Simulation summary

crystal & system & functional & remark & result \\
\hline
gaseous Fe(CO)4(CNMe) & name: tetracarbonyl(methyl isocyanide)iron & r2SCAN-D4//ωB97X-D3(BJ) & not checked against measurements & anion vertical detachment energy (anion consists of loosely bound fragments) 3.54 eV \\
amorphous Ga-Zn oxide (Ga:Zn = 5:1) & O atom (bonded to 2 Ga and 1 Zn at 1.82 to 2.05 Å) (the higher in coupling of 2 such), defect-free, quenched sample 2 & LAK on r2SCAN geometries & such values missed their lab check; a learned potential made the glass & C_Q (e²qQ/h) of ¹⁷O 5.61 MHz \\
aqueous [Cu(C5H7O2)(H2O)] & distorted T-shaped, singlet, ligand bound by 2 carbonyl O; ligand, in any protonation state: acetylacetonate & ωB97M-V/SMD//B3LYP-D4 with no outer waters & - & lowest Wiberg bond order from Cu to the ligand's carbonyl O 0.10; highest Wiberg bond order from Cu to the ligand's carbonyl O 0.20; WBI for the Cu–O_water bond 0.16 \\
amorphous multicomponent oxide with In, Ga and Zn cations in a mole ratio of 1:1:4 & Zn atom (bonded to 5 O at 2.00 to 2.41 Å), quenched sample no. 3, free of defects & r2SCAN with semicore states & such values missed their lab check; a learned potential made the glass & QCC C_Q for Zn-67 18.0 MHz \\
F-covered Ge(100) at 1.6 F atoms/nm², starting from the clean p(2×2) buckled-dimer surface & 1.28 nm² supercell & RPBE//r2SCAN+rVV10 & r2SCAN+rVV10 missed its lab check on level shifts & shift of the vacuum level from the unmodified surface, relative to the potential deep in the slab 0.56 eV \\
SiO2/4H-SiC(11-20) & interstitial C (charge 0; 0.8 Å into the amorphous SiO2 from the interface; nearest its centre are C at 0.0 Å, O at 1.2 Å and C at 1.5 Å) in a stack & PBEsol on HSE06 geometries & atoms' shifts narrowly missed their lab check; one small model of the interface; atoms move off their sites & defect-induced initial-state O 1s core-level shift for one atom 2.9 Å from the defect center 0.03 eV; defect-induced initial-state C 1s core-level shift for one atom 3.0 Å from the defect center 0.03 eV; defect-induced initial-state O 1s core-level shift for one atom 3.0 Å from the defect center 0.01 eV; defect-induced initial-state Si 2p core-level shift for one atom 3.1 Å from the defect center 0.21 eV; defect-induced initial-state O 1s core-level shift for one atom 3.3 Å from the defect center -0.10 eV; defect-induced initial-state Si 2p binding-energy shift for one atom 3.6 Å from the defect center (lower-valued of 2 site types at that distance) -0.04 eV \\
monoclinic (P21/c) Hf0.5Zr0.5O2 with La on 12.5% of the cation sites, Ge on 6.25% of the cation sites and compensating vacancies on 3.12% of the O sites & stress-free, one quasi-random Hf13Zr13La4Ge2O62 cell & r2SCAN+rVV10 & - & effective coordination number of Ge 5.3; average bond length l_av of Ge 1.903 angstrom; effective coordination number of O 3.1; average bond length l_av of O 2.117 angstrom \\
the aqueous half-reaction [MnF4(H2O)2]⁻ + e⁻ ⇌ [MnF4(H2O)2]²⁻ & - & PBE0-D3(BJ)/SMD//B3LYP-D4 with 12 explicit outer waters & the method's mean absolute error on like measurements is 0.19 V & standard half-cell reduction potential versus SHE 0.49 V \\